DFT results

compound  space group  functional  result
Nb<sub>2</sub>CuSi<sub>2</sub>  Immm  r²SCAN  clean-limit London penetration depth (r2SCAN, with any spin-orbit correction) 54 nm; ξ<sub>clean</sub> (r²SCAN, incl. spin-orbit coupling correction, if any) 2099 nm; λ × mean-squared phonon energy from r2SCAN (SOC correction included, if any) 270 meV²; logarithmic average phonon frequency ω<sub>log</sub> 22.2 meV
Ti<sub>4</sub>AlN<sub>2</sub>  Cmcm  r²SCAN  clean-limit London penetration depth (r2SCAN, with any spin-orbit correction) 74 nm; ξ<sub>clean</sub> (r²SCAN, incl. spin-orbit coupling correction, if any) 1858 nm; λ × mean-squared phonon energy from r2SCAN (SOC correction included, if any) 528 meV²; Allen-Dynes logarithmic average frequency ω<sub>ln</sub> (r2SCAN, any SOC correction included) 31.6 meV; pair-breaking current density in the absence of defects 1 MA/cm²
Y<sub>5</sub>SiS<sub>4</sub>  I4/m  r²SCAN  clean-limit London penetration depth (r2SCAN, with any spin-orbit correction) 46 nm; ξ<sub>clean</sub> (r²SCAN, incl. spin-orbit coupling correction, if any) 6568 nm; λ × mean-squared phonon energy from r2SCAN (SOC correction included, if any) 183 meV²; Allen-Dynes logarithmic average frequency ω<sub>ln</sub> (r2SCAN, any SOC correction included) 19.3 meV